Q: What does DFT (r2SCAN) give for BiGa [Pm-3m, no. 221]?
A: The D(E) averaged from about 0.2 eV below to about 0.2 eV above E_F is 0.526 states/eV per atom and the Fermi-surface average of v_F is 12.43 10⁵ m/s.

Q: What does DFT (LDA) give for Ni7Li3 [C2/m]?
A: The D(E) averaged from about 0.2 eV below to about 0.2 eV above E_F is 1.243 states/eV per atom, the DOS spin polarization near E_F is -23.17 % and the largest local magnetic moment (spin contribution) is 0.366 Bohr magnetons.